First-principles data

When Sr2AgCuF8 (P-1) is calculated with r2SCAN shifted to the HSE06 gap, the refractive index at 589 nm (at 46° from b) is 1.47, the refractive index at 589 nm (at 45° from a) is 1.58 and the refractive index at 589 nm (at 44° from b) is 1.61.
We ran r2SCAN shifted to the HSE06 gap on LiCa2AtO6 (R-3, no. 148) and found that its refractive index at 589 nm (across c) is 2.03 and its refractive index at 589 nm (along c) is 2.07.
When BaVF7 (P21/m, no. 11) is calculated with r2SCAN shifted to the HSE06 gap, the refractive index at 589 nm (along b) is 1.74, the refractive index at 589 nm (nearly perpendicular to the bc plane) is 1.74 and the refractive index at 589 nm (at 4° from c) is 1.76.
We ran r2SCAN+U shifted to the HSE06 gap on ZnCoGeO4 (Cmcm, no. 63) and found that its refractive index at 589 nm (along a) is 1.94, its refractive index at 589 nm (along b) is 2.02 and its refractive index at 589 nm (along c) is 1.98.
When TlHgPF6 (Cm) is calculated with r2SCAN shifted to the HSE06 gap + spin-orbit coupling, the refractive index at 589 nm (along c) is 1.76, the refractive index at 589 nm (along b) is 2.05 and the refractive index at 589 nm (along a) is 2.17.
We ran r2SCAN+rVV10 shifted to the HSE06 gap on C2H3KN4O4 (P21/c, no. 14) and found that its refractive index at 589 nm (along b) is 1.83, its refractive index at 589 nm (at 29° from c) is 1.83 and its refractive index at 589 nm (at 43° from a) is 2.06.
We ran r2SCAN+U shifted to the HSE06 gap on MnCrGeF6 (Cc, no. 9) and found that its refractive index at 589 nm (at 36° from c) is 1.55, its refractive index at 589 nm (at 30° from a) is 1.57 and its refractive index at 589 nm (along b) is 1.58.
When K2Cr2USe6 (C2/m) is calculated with r2SCAN+rVV10 shifted to the HSE06 gap, the refractive index at 589 nm (nearly perpendicular to the ab plane) is 2.34, the refractive index at 589 nm (at 3° from a) is 2.75 and the refractive index at 589 nm (along b) is 2.99.
When Pa2MoO6 (I4/mmm, no. 139) is calculated with r2SCAN shifted to the HSE06 gap, the refractive index at 589 nm (across c) is 2.05 and the refractive index at 589 nm (along c) is 1.27.
When Sr2FeCrO6 (P1, no. 1) is calculated with r2SCAN+U shifted to the HSE06 gap, the refractive index at 589 nm (at 51° from c) is 2.84, the refractive index at 589 nm (at 52° from b) is 2.90 and the refractive index at 589 nm (at 46° from b) is 3.94.
We ran r2SCAN+rVV10 shifted to the HSE06 gap on TaHSeS (R3m, no. 160) and found that its refractive index at 589 nm (across c) is 3.49 and its refractive index at 589 nm (along c) is 3.07.
We ran r2SCAN+rVV10 shifted to the HSE06 gap on MgCd2Cl6 (C2/m) and found that its refractive index at 589 nm (at 38° from a) is 1.80, its refractive index at 589 nm (along b) is 1.84 and its refractive index at 589 nm (at 48° from c) is 1.85.
When La2GeS5 (P21/c, no. 14) is calculated with r2SCAN shifted to the HSE06 gap, the refractive index at 589 nm (nearly perpendicular to the ab plane) is 2.58, the refractive index at 589 nm (at 8° from a) is 2.68 and the refractive index at 589 nm (along b) is 2.71.
When LiSrAsS3 (P21/c, no. 14) is calculated with r2SCAN shifted to the HSE06 gap, the refractive index at 589 nm (at 43° from a) is 2.30, the refractive index at 589 nm (at 46° from c) is 2.47 and the refractive index at 589 nm (along b) is 2.51.
We ran r2SCAN shifted to the HSE06 gap + spin-orbit coupling on Li4US5 (I4/m, no. 87) and found that its refractive index at 589 nm (across c) is 2.96 and its refractive index at 589 nm (along c) is 2.87.
When Li8Bi2Po (Immm, no. 71) is calculated with r2SCAN shifted to the HSE06 gap, the refractive index at 589 nm (along a) is 3.50, the refractive index at 589 nm (along b) is 3.51 and the refractive index at 589 nm (along c) is 3.45.
When Sr2CrCl6 (P21/c, no. 14) is calculated with r2SCAN+U+rVV10 shifted to the HSE06 gap, the refractive index at 589 nm (at 5° from a) is 1.76, the refractive index at 589 nm (along b) is 1.77 and the refractive index at 589 nm (nearly perpendicular to the ab plane) is 1.78.
When β-zinc(II) oxalate is calculated with r2SCAN shifted to the HSE06 gap, the refractive index at 589 nm (nearly perpendicular to the ab plane) is 1.63, the refractive index at 589 nm (along b) is 1.65 and the refractive index at 589 nm (at 5° from a) is 1.92.
We ran r2SCAN+rVV10 shifted to the HSE06 gap on SrIn2P2 (R-3m, no. 166) and found that its refractive index at 589 nm (across c) is 3.63 and its refractive index at 589 nm (along c) is 3.80.
We ran r2SCAN+rVV10 shifted to the HSE06 gap on Sr2SeCl2 (R-3m) and found that its refractive index at 589 nm (across c) is 1.92 and its refractive index at 589 nm (along c) is 1.87.
We ran r2SCAN shifted to the HSE06 gap on Li2CaPuF8 (I-4, no. 82) and found that its refractive index at 589 nm (across c) is 1.53 and its refractive index at 589 nm (along c) is 1.55.
We ran r2SCAN+rVV10 shifted to the HSE06 gap on Tl3Bi2PuSe6 (C2/m, no. 12) and found that its refractive index at 589 nm (along b) is 3.83, its refractive index at 589 nm (along a) is 3.83 and its refractive index at 589 nm (perpendicular to the ab plane) is 3.89.
We ran r2SCAN shifted to the HSE06 gap on olivine-type magnesium thioaluminate and found that its refractive index at 589 nm (along a) is 2.28, its refractive index at 589 nm (along b) is 2.31 and its refractive index at 589 nm (along c) is 2.36.
When CaAs (P-62m) is calculated with r2SCAN+rVV10 shifted to the HSE06 gap, the refractive index at 589 nm (across c) is 2.84 and the refractive index at 589 nm (along c) is 5.12.